Calculated properties

BaMg9Ag2 (I41/amd) by r2SCAN → real part of the dielectric function at 633 nm -16, optical dielectric constant (imaginary part, 633 nm) 19
PtPdBiO₆ (P3̄1c) by r2SCAN → real part of the dielectric function at 633 nm 7.7, optical dielectric constant (imaginary part, 633 nm) 5.5
Ga₂InY (P4/mmm) by r2SCAN → real part of the dielectric function at 633 nm -15, optical dielectric constant (imaginary part, 633 nm) 29
ZnPdZr₆ (I4/mmm) by r2SCAN → real part of the dielectric function at 633 nm -9.9, optical dielectric constant (imaginary part, 633 nm) 24
CaAc2InN (P4/mmm) by r²SCAN+rVV10 → real part of the dielectric function at 633 nm 5.2, optical dielectric constant (imaginary part, 633 nm) 16
Y₆CS₅ (C2/m) by r2SCAN → real part of the dielectric function at 633 nm -2.5, optical dielectric constant (imaginary part, 633 nm) 1.9
In₂AgRh (P4/mmm) by r2SCAN → real part of the dielectric function at 633 nm -5.2, optical dielectric constant (imaginary part, 633 nm) 16
AuAgSr₂ (Pmc2₁) by r2SCAN → real part of the dielectric function at 633 nm -6.5, optical dielectric constant (imaginary part, 633 nm) 9.3
B2 ScAl (Pm-3m) by r2SCAN → real part of the dielectric function at 633 nm -1.2, optical dielectric constant (imaginary part, 633 nm) 32
Fe₂Mn₂VTaGe₂ (P4̄m2) by r2SCAN → real part of the dielectric function at 633 nm 2.1, optical dielectric constant (imaginary part, 633 nm) 27
Ag₈Pd (I4/mmm) by r2SCAN → real part of the dielectric function at 633 nm -12, optical dielectric constant (imaginary part, 633 nm) 5.1
MoTa₄Hf (C2/m) by r2SCAN → real part of the dielectric function at 633 nm -4.2, optical dielectric constant (imaginary part, 633 nm) 17
Sn₂CuPd (P3̄m1) by r2SCAN → real part of the dielectric function at 633 nm -16, optical dielectric constant (imaginary part, 633 nm) 25
SrLaAu10 (Pmmm) by r2SCAN → real part of the dielectric function at 633 nm -7.8, optical dielectric constant (imaginary part, 633 nm) 11
LaPdGe (P-6m2) by r2SCAN → real part of the dielectric function at 633 nm -0.94, optical dielectric constant (imaginary part, 633 nm) 11
ordered Sr₀.₂₅Ca₀.₇₅Al₂ (R3m) by r2SCAN → real part of the dielectric function at 633 nm -6.3, optical dielectric constant (imaginary part, 633 nm) 14